First-principles data

formula; space group; system; method; V/N [Å3/atom]
InGaZnO4; R3m; [11-20] axis strained uniaxially by +0.5%; GGA-PBE; 12.2